Calculated properties

## a free-standing (111) film of 5 cation layers cut from cubic (Fm-3m) HfO2, with 2 H2O taken up on each face per 44 Å² cell
r2SCAN+rVV10 results
remark: not checked against measurements; the film left that phase as it relaxed, and what it became depends on the search; sensitive to the arrangement of H
average bond length of 2-fold cation-coordinated OH at the termination with the higher vacuum level: 2.12 Å
average net Bader charge of OH with 2 cation neighbors at the higher-vacuum-level surface: -0.68 e

## amorphous InGaZnO₄ slab bearing 6.9 OH per square nanometer of surface, band of the Ti-O stretch of O bonded to Ga and Ti (one mode per cell) at the reacting site after the step O-H* + TiCl4 → O-TiCl3* + HCl, lateral cell size 1.2 nm²
rev-vdW-DF2 results
remark: such values missed their lab check in r2SCAN+rVV10; one small patch, and a learned potential made the glass; the product may have lower forms
harmonic normal-mode frequency: 837 cm-1

## monoclinic zirconium oxide (space group P2₁/c, #14), barium on the zirconium site (BaZr), charge -1, spin 1/2, about C1 symmetry, nucleus: Zr with 7 O at 2.02 to 2.35 Å, 2.14 Å from the atom with the most spin
r2SCAN on HSE06 geometries results
remark: this charge is never the stable one; the isotropic part is numerically unsure by about 3 MHz; the isotropic part lacks core polarization; in a test radical the isotropic part was over 25% off the all-electron value
isotropic ⁹¹Zr HFCC: 1.51 MHz

## the gas-phase protolysis Ti(CH3)2Cp2 + N2H4 → Ti(NH2NH)(CH3)Cp2 + CH4
ωB97X-D3(BJ) results
bond length r(Ti–C) (reactant 1, reacting bond): 2.14 Å
Mayer bond order in reactant 1 of the Ti–C bond involved in the reaction: 1.11
Ti Hirshfeld charge (first reactant): 0.34 e
second reactant's reacting H–N bond length: 1.02 Å
Mayer bond order of the second reactant's reacting hydrogen–nitrogen bond: 0.99

## In-Ga-O in the amorphous phase (In:Ga at. ratio 2:1), O atom (neighbours In at 2.17 Å (which has 5 O), In at 2.18 Å (6 O), In at 2.18 Å (5 O), In at 2.29 Å (6 O)), quenched, defect-free, sample ID 7, 1 eV broadening applied, energy calibrant: measured ZnO peak
r2SCAN with a full core hole results
remark: not checked against measurements; a learned potential made the glass
O K-edge absorption cross section at the 1st of 2 peaks: 1.41 Mb
oxygen K-edge photoabsorption cross section at peak 2 of 2: 0.88 Mb

## Ge(111), with one H on each top Ge atom, etch step (*Ge)2GeBr2 + Br(g) → (*Ge)GeBr3 + *Ge• (Br• breaking the Ge-Ge back bond; once the site has reacted with 1 HBr), 1.25 nm² cell
RPBE//r2SCAN+rVV10 results
remark: not checked against measurements; its electronic state is in doubt; without the halogen atom's spin-orbit coupling
reaction energy referenced to the separated reactants: -1.21 eV

## aluminium arsenide (AlAs), vacancy–hydrogen complex (Va_{Al}–Hᵢ), most stable configuration of each charge state
DD-r2SCAN results
remark: not checked against measurements
lowest principal elastic dipole moment at charge -1 and E_F = E_v (positive sign: defect expands the lattice): -4.1 eV
intermediate principal component of the defect elastic dipole in charge state -1, Fermi energy at the valence-band maximum, positive for a defect that expands the host: -0.7 eV
highest principal component of the elastic dipole tensor, P_max (charge state -1, Fermi level at the valence band maximum, positive for expansion of the host): 1.0 eV

## N₂H₄* → 2 NH₂* on CH₃-precovered Ru(0001) (5.9 CH₃/nm²), simulation cell of 1.02 nm² in the surface plane
harmonic transition-state theory on r2SCAN+rVV10//rev-vdW-DF2 results
remark: the same calculation in rev-vdW-DF2 missed its lab check on clean surfaces' barriers; any barrier to entering the layer is left out
log10 of the reactive sticking coefficient at 300 °C, neglecting site blocking by the layer: 0.0

## a-HfSiO₄, reaction Hf-O + HBr → Hf-Br + H-O of one molecule with one Hf-O bond, minimum encountered when sampling such bonds
PBE0-D3(BJ) on r2SCAN+rVV10 geometries results
remark: the same calculation in r2SCAN+rVV10 missed its lab check on reaction energies; a learned potential made the glass; the search is unsure in glasses with a metal; the attacked bond doesn't fully break
energy of the product minus that of the free molecule plus the empty glass: -1.45 eV

## In-Ga-O in the amorphous phase (In:Ga at. ratio 1:1), O atom (of a hydroxyl; neighbours In at 2.11 Å (which has 5 O), In at 2.18 Å (5 O), In at 2.27 Å (6 O); H at 0.995 Å; 0.99 Å from the defect) at interstitial H (charge -1; as a hydroxyl; nearest metals Ga at 2.3 Å, Ga at 2.6 Å, In at 2.6 Å, Ga at 2.7 Å and In at 2.7 Å)
HSE06 on r2SCAN geometries results
remark: such values missed their lab check; a learned potential made the glass; metals trap two of the electrons, and in HSE06 such forms are almost never as stable as charge +1; includes a lasting rearrangement of the glass
¹⁷O quadrupolar coupling constant C_Q: -3.80 MHz
quadrupolar asymmetry parameter η_Q: 0.82

## Si(111), with one Cl on each top Si atom, one impact of a neutral 50 eV Ar atom, incident along the normal, aimed at a point 0.1 Å from the highest Si atom, on a line that passes 0.10 Å from Cl 2.1 Å above the top and 0.10 Å from Si at the top, slab at 0 K
r2SCAN molecular dynamics results
remark: not checked against measurements; the slab is thin for this impact; one trajectory, not a mean
kinetic energy of the reflected argon atom: 1.21 eV
fraction of incident energy retained by the reflected Ar: 2.4 %
polar emission angle of reflected argon, measured from the target normal: 39 degrees
total scattering angle of reflected Ar with respect to the incident beam direction: 141 degrees

## zinc-blende CdTe (space group F-43m), vacancy of Cd next to interstitial H, charge +1, Cs symmetry
PBEsol at r2SCAN's lattice results
d(H–Te) at the defect (64-atom host supercell, 1 k-point): 1.689 Å

## fluorinated α-Al₂O₃(0001) (15.3 bridging F nm⁻²), recoil ejection of F from the surface, outermost F atom held by 2 F-Al bonds to the surface, recoil direction 50° from the outward normal with random open azimuth, 1.37 nm² cell, 0 K
r2SCAN meta-GGA results
mean d_F-Al to the surface prior to the kick: 1.80 Å
initial Bader charge of the F recoil atom: -0.86 e
average net atomic charge (Bader) per Al atom bonded to it before the recoil is applied: 2.52 e

## (0001)-oriented wurtzite AlN between short-circuited oxygen-terminated RuO₂(101) electrodes, 8 cation planes thick, rutile RuO2 strained to fit the film, single domain, polarized from bottom to top, with one N vacancy in the outermost layer at the top interface, one per 50 Å², neutral cell
r2SCAN+rVV10 results
remark: not checked against measurements; an electrode reconstructed
relaxed vacancy–O nearest-neighbor distance: 2.61 Å
relaxed vacancy–N nearest-neighbor distance: 2.87 Å
relaxed vacancy–Al nearest-neighbor distance: 1.76 Å

## Ga-Zn-O in the amorphous phase (Ga:Zn at. ratio 1:2), metal atom (of those within 4 Å) whose 1s level changes most at interstitial H (charge +1)
LAK ΔSCF on r2SCAN geometries results
remark: not checked against measurements; a learned potential made the glass; without the cell's charged background, about 0.2 eV higher per unit of positive charge; most sites include a lasting rearrangement of the glass
avg. ΔBE(Ga 2p) (10 Ga sites, vs. mean Ga BE of the defect-free film): 0.20 eV
minimum Ga 2p core-level binding-energy shift over 10 Ga sites (relative to the Ga mean in the defect-free film): -0.11 eV
Ga 2p core-level binding energy shift relative to the Ga average in the defect-free film (maximum over 10 sites where the atom is Ga): 0.49 eV

## N on O's site near the interface of SiO2 on Si(001), a-SiO₂ side, 1.3 Å from interface 2, site with 2 Si nearest neighbors
r2SCAN meta-GGA results
remark: one site in one model; one charge is only metastable; includes a wider rearrangement of the stack; the same calculation in HSE06 missed its lab check
trap energy E_T − E_V for the +1/0 transition, referenced to the Si valence band: -0.19 eV
trap energy E_T − E_V for the 0/-1 transition, referenced to the Si valence band: -0.90 eV

## 4H-carborundum (space group P6₃mc, #186), vanadium on the silicon site adjacent to the fluorine interstitial, 4H polytype, charge +2, on the Si site with 4 C at 1.88 to 1.89 Å, atom: V with 1 F at 1.88 Å, 4 C at 1.92 to 2.05 Å and 3 Si at 2.51 to 2.52 Å, part of the defect
HSE06 ΔSCF on r2SCAN geometries results
remark: such values missed their lab check, which had only other elements
2p binding-energy shift of V with respect to vanadium (V) on a Si site, q = +1: 0.39 eV

## TiB2 (space group P6/mmm), Mn migration by the vacancy mechanism, on Ti's site, paired with a vacancy of Ti, rich limits set by the pure elements or spontaneous vacancies, ignoring other compounds
optB86b-vdW on r2SCAN geometries results
remark: the same calculation in r2SCAN missed its lab check; may not be converged with the cell's size; diffusion in real samples may be far faster
Ti-rich activation energy for diffusion via equilibrium vacancies: 10.45 eV
B-rich activation energy for diffusion via equilibrium vacancies: 7.16 eV

## α-cristobalite SiO2(101) with 4.9 OCH3 per nm², band of the Si-O stretch of O bonded to C and Si (mixed with the O-C stretch of CH3 bonded to O; motion of the slab's own bonds; 8 modes per cell), 1.6 nm² cell
GGA-PBEsol results
remark: not checked against measurements; less sure, as it couples to atoms that were held
infrared intensity I_⊥ (per cell, field perpendicular to the surface plane): 190 km/mol

## uptake of one C₆H₁₅NO₃ molecule by [Zr(OH)₄(H₂O)₂](aq) to produce [Zr(C₆H₁₂NO₃)(OH)(H₂O)](aq) with loss of 4 H₂O, ligand, in any protonation state: triethanolamine
ωB97M-V/SMD//B3LYP-D4 with 12 explicit outer waters plus a DLPNO-CCSD(T) correction found without them results
remark: not checked against measurements, and ωB97M-V/SMD's mean absolute error on binding constants is 2.5 log units
log K at 25 °C: 6.5

## the fourth transition state in the aqueous cleavage of the Ge-O bond of Ge(OH)F2-OSiH3 (a cluster model of SiGe's oxide) by H2O2 (keeping its O-O bond), 3 further explicit waters, etchant at 1 mol/L, associative path; at this point: H transfer
ωB97M-V/SMD//B3LYP-D4 results
Ge-O Wiberg bond order (bond to the leaving group): 0.47
IAO net charge q(Ge) of the central atom: 1.76 e
IAO atomic charge on the departing O atom: -0.88 e

## AlH(CH3)2 adsorbed on Al-terminated RuAl(100) precovered with 1.9 dmbd per nm², 1.61 nm² cell, dmbd: 2,3-dimethylbutadiene
rev-vdW-DF2 results
remark: this method missed its lab check on clean surfaces
adsorption energy E_ads (negative = bound): -1.77 eV

## the reaction CH3CCH2N(CH3)CH3* → N(CH3)2* + CH3CCH2* on Al-terminated NiAl(100)
RPBE//rev-vdW-DF2 results
activation energy from the adsorbed reactant: 0.64 eV

## a-In–Ga–Zn–O with cation ratio In:Ga:Zn = 1:2:1, H atom (of a hydroxyl; nearest O at 1.001 and 1.65 Å; its O has Ga at 1.89 Å (which has 5 O), Ga at 2.05 Å (5 O)) at interstitial H (charge +1; as a hydroxyl; nearest metals Ga at 2.4 Å, Ga at 2.4 Å, Zn at 2.6 Å, Zn at 2.7 Å and In at 2.8 Å)
r2SCAN meta-GGA results
remark: such values missed their lab check, which had only other elements; a learned potential made the glass
C_Q (e²qQ/h) of ²H: 0.187 MHz
quadrupolar asymmetry parameter η_Q: 0.09